First-principles data

[PBE0] tetragonal LaOCl in P4/nmm: calculated band gap = 6.50 eV